PBEsol ΔSCF on r2SCAN+rVV10 geometries run on surface-fluorinated monoclinic HfO2(001) bearing 7.6 bridging fluorine atoms per square nanometer, F atom (in C5HF6O2; bonded to C; F-C 1.32 Å; one of 2 alike) of reacted hexafluoroacetylacetone (enol) (split into C5HF6O2 (on Hf) and H (on O)), surface concentration Γ = 0.95 nm⁻² (remark: not checked against measurements; one of several forms of this termination; the surface is metastable, as it has a lower form; other products may be lower) finished: core-level F 1s binding-energy shift relative to F bonded to C in gaseous Hhfac, a mean over 3 such atoms = -0.44 eV